First-principles data

When IrRuBaAs2 (I-4m2, no. 119) is calculated with r2SCAN+rVV10, the density is 9.07 g/cm³, the energy above competing phases is -32 meV/atom, the cohesive energy is 5.34 eV/atom and the states at Fermi level is 0.43 per eV per atom.
When Os2ReNb3 (P-3m1, no. 164) (spin polarisation off) is calculated with r2SCAN, the density is 14.57 g/cm³, the cohesive energy is 7.43 eV/atom and the states at Fermi level is 0.776 per eV per atom.
We ran rev-vdW-DF2 on ZrHg3F6 (R-3, no. 148) and found that its density is 7.30 g/cm³.
We ran rev-vdW-DF2 on Sn2OBrF (C2/m) and found that its density is 4.86 g/cm³.
When zircon-type ScPO4 is calculated with r2SCAN+rVV10, the density is 3.72 g/cm³, the energy above competing phases is -175 meV/atom and the cohesive energy is 6.42 eV/atom. Measurements on it find a density of 3.7 g/cm³ (tetragonal).
We ran r2SCAN+rVV10 on Hg3SO4 (P2/c) and found that its density is 7.85 g/cm³, its energy above competing phases is 44 meV/atom and its cohesive energy is 2.99 eV/atom.
We ran r2SCAN+rVV10 on cubic ScN and found that its density is 4.33 g/cm³ and its cohesive energy is 6.75 eV/atom. In experiments on ScN (Fm-3m), the density is 4.21 g/cm³ (cubic, theoretical density) and the cohesive energy is 6.7 eV per atom (rock-salt).
We ran r2SCAN on Ti4AlN3 MAX phase and found that its density is 4.81 g/cm³, its energy above competing phases is -23 meV/atom, its cohesive energy is 6.23 eV/atom and its states at Fermi level is 0.15 per eV per atom. As measured, Ti4AlN3 (P63/mmc) has a density of 4.7 g/cm³ (413 MAX phase).
We ran r2SCAN+rVV10 on ordered Hg0.25Zn0.75O (C2/c, no. 15) and found that its density is 7.27 g/cm³, its energy above competing phases is 39 meV/atom and its cohesive energy is 3.47 eV/atom.
We ran r2SCAN+rVV10 on PtCs2F4 (P4/mmm, no. 123) and found that its density is 5.39 g/cm³, its energy above competing phases is 67 meV/atom and its cohesive energy is 3.94 eV/atom.
We ran r2SCAN on PbSi3O8 (Immm, no. 71) and found that its density is 6.25 g/cm³, its energy above competing phases is 326 meV/atom and its cohesive energy is 5.48 eV/atom.
When HgInGa3 (I4mm) is calculated with r2SCAN, the density is 8.05 g/cm³, the energy above competing phases is 89 meV/atom, the cohesive energy is 2.20 eV/atom and the states at Fermi level is 0.30 per eV per atom.
We ran r2SCAN on Ru4LaP12 (Im-3, no. 204) and found that its density is 5.75 g/cm³, its energy above competing phases is -9 meV/atom, its cohesive energy is 4.88 eV/atom and its states at Fermi level is 0.26 per eV per atom.
We ran r2SCAN on LaI2 (I4/mmm, no. 139) and found that its density is 5.68 g/cm³, its energy above competing phases is 32 meV/atom, its cohesive energy is 3.78 eV/atom and its states at Fermi level is 0.38 per eV per atom.
We ran r2SCAN+rVV10 on Na3YI6 (R3) and found that its density is 4.05 g/cm³, its energy above competing phases is 21 meV/atom and its cohesive energy is 3.16 eV/atom.
When BiPbIn3 (I4mm, no. 107) is calculated with r2SCAN, the density is 7.45 g/cm³, the cohesive energy is 2.30 eV/atom and the states at Fermi level is 0.442 per eV per atom.
When LaLiGeSe4 (P2_1/m, no. 11) is calculated with PBEsol, the density is 4.98 g/cm³.
We ran PBEsol on KHCO3 (P1, no. 1) and found that its density is 2.13 g/cm³.
When Pb3Th (Pm-3m, no. 221) is calculated with r2SCAN+rVV10, the density is 12.32 g/cm³, the energy above competing phases is -9 meV/atom, the cohesive energy is 4.25 eV/atom and the states at Fermi level is 0.74 per eV per atom. In the lab, it shows a density of 12.31 g/cm³ (L12, X-ray density, X-ray powder diffraction).
We ran r2SCAN+rVV10 on β-GaSe (P63/mmc) and found that its density is 5.04 g/cm³, its energy above competing phases is -90 meV/atom and its cohesive energy is 3.54 eV/atom. When it is measured, the density is 5.03 g/cm³ (hexagonal).
We ran r2SCAN+rVV10 on Sn5MoSe2 (P-3m1, no. 164) and found that its density is 7.03 g/cm³, its energy above competing phases is 82 meV/atom, its cohesive energy is 3.79 eV/atom and its states at Fermi level is 0.34 per eV per atom.
We ran r2SCAN on NaBr2(ClO2) (C2) and found that its density is 2.60 g/cm³, its energy above competing phases is 267 meV/atom and its cohesive energy is 2.23 eV/atom.
We ran r2SCAN+D4 on AgHgSBr (Pmma) and found that its density is 6.58 g/cm³ and its energy above competing phases is -19 meV/atom. In experiments on AgHgSBr (orthorhombic), the density is 6.59 g/cm³ (X-ray density).
We ran r2SCAN on AuLu2N2 (I4/mmm, no. 139) and found that its density is 13.31 g/cm³, its energy above competing phases is 222 meV/atom, its cohesive energy is 5.76 eV/atom and its states at Fermi level is 0.22 per eV per atom.
When LiTiAl6 (Fm-3m) is calculated with r2SCAN, the density is 2.88 g/cm³, the energy above competing phases is 34 meV/atom, the cohesive energy is 3.72 eV/atom and the states at Fermi level is 0.28 per eV per atom.
We ran r2SCAN+rVV10 on VNiCs2I6 (Fm-3m, no. 225) and found that its density is 5.22 g/cm³, its energy above competing phases is 98 meV/atom and its cohesive energy is 3.01 eV/atom.
When PbLa2S4 (I-42d) is calculated with r2SCAN, the density is 5.95 g/cm³, the energy above competing phases is 14 meV/atom and the cohesive energy is 5.19 eV/atom.
We ran r2SCAN on In4MgCa (P4/mmm, no. 123) and found that its density is 5.85 g/cm³, its energy above competing phases is 30 meV/atom, its cohesive energy is 2.55 eV/atom and its states at Fermi level is 0.37 per eV per atom.
When Tc2LaSi2B (P4/mmm, no. 123) is calculated with r2SCAN, the density is 6.89 g/cm³, the energy above competing phases is -57 meV/atom, the cohesive energy is 6.01 eV/atom and the states at Fermi level is 0.30 per eV per atom.
When ZnSrSiTe4 (I222, no. 23) is calculated with r2SCAN+rVV10, the density is 5.11 g/cm³, the energy above competing phases is 17 meV/atom and the cohesive energy is 3.39 eV/atom.
We ran r2SCAN+U on pyrochlore In2Mn2O7 and found that its density is 6.50 g/cm³ and its energy above competing phases is -26 meV/atom.
When RuCoMnGe (F-43m, no. 216) is calculated with r2SCAN, the density is 9.36 g/cm³, the energy above competing phases is 58 meV/atom, the cohesive energy is 4.79 eV/atom and the states at Fermi level is 0.34 per eV per atom.